{"formula": "Y2AgNaS4", "sg": "R-3m, no. 166", "xc": "HSE06", "calculated least direct gap [eV]": 3.47}
{"formula": "InTeI", "sg": "P3m1, no. 156", "xc": "HSE06", "calculated least direct gap [eV]": 1.80}
{"formula": "LaBiO2Cl2", "sg": "P4mm", "xc": "HSE06", "calculated least direct gap [eV]": 3.85}
{"formula": "MgLiH3", "sg": "R3c, no. 161", "xc": "HSE06", "calculated least direct gap [eV]": 5.46}